Crystal; Space group; Case; Functional; Remark; Result
BaSrZnAsSb; #6; -; GGA-PBEsol; -; "speed of sound (shear waves, polycrystal) 1.748 km/s; elastic Debye temperature θ_D 183.2 K"
ordered Sc0.5In0.5N; #141; -0.75% biaxial strain in the (001) plane; PBEsol on HSE06 bands + spin-orbit coupling; -; "300 K electron mobility averaged over x, y and z 862.1 cm²/(V s); average in-plane electron mobility at 300 K (strain plane) 672.8 cm²/(V s); μ_n (300 K, normal to strain plane) 1241 cm²/(V s)"
InZrCu4; F-43m; -; r²SCAN; -; DOS near E_F (about ±0.2 eV) 0.578 states/eV per atom
intermetallic NbNi; #11; -; PET-OMat-S (machine-learned potential); -; volume 14 Å³/atom
PbAg2Se2 (lead silver selenide); #164; -; GGA-PBEsol; -; "C44 21.31 GPa; ν_VRH 0.365; polycrystalline longitudinal sound velocity 3.263 km/s; speed of sound (shear waves, polycrystal) 1.506 km/s; elastic Debye temperature θ_D 176.0 K"
intermetallic MgZrIrMn; #216; -; r2SCAN+SOC; -; "DOS near E_F (about ±0.2 eV) 0.320 states/eV per atom; maximum local spin moment 4.006 Bohr magnetons; maximum magnitude of the site-projected orbital moment 0.025 Bohr magnetons"
BaSrZr2O6; P-6m2; -; r2SCAN+rVV10; doubtful: the cell and its end members may not have kept one structure; ΔE_mix vs. P63/mmc BaZrO3 and P63/mmc SrZrO3 4.676 meV/atom
In4AsBi3; P-43m; -; SevenNet-0 (machine-learned potential); -; volume 38 Å³/atom
Al3BP3As; #25; +1.5% biaxial strain in the (001) plane, other dimensions held; DD-RSH-CAM; -; theoretical bandgap energy 1.6 eV
BaCuAl2; R-3m; -; PET-OMat-S (machine-learned potential); -; lowest ω_opt(Γ) (< 0 if imaginary) 70.89 1/cm
CsRbThGeS4; #10; -; GGA-PBEsol; without LO-TO splitting; top zone-centre optical mode 298 1/cm
NaCaP (sodium calcium phosphide); #216; -; HLE16; -; "direction-averaged optical dielectric constant 4.843; polarization-averaged long-wavelength refractive index 2.201; extraordinary minus ordinary refractive index 0.000"
ordered In0.25Al0.75Sb; #121; -2% biaxial strain in the (100) plane; DD-r2SCANH; -; theoretical direct band gap 1.721 eV
HfW2SiC4; #156; -; r2SCAN+rVV10; -; DOS near E_F (about ±0.2 eV) 0.197 states/eV per atom
CaMgRh2N2; P4/mmm; -; MS-PBEl; -; DOS near E_F (about ±0.4 eV) 0.478 states/eV per atom
intermetallic Ti3Mo2Ni; #123; -; r²SCAN; without LO-TO splitting; top zone-centre optical mode 290 1/cm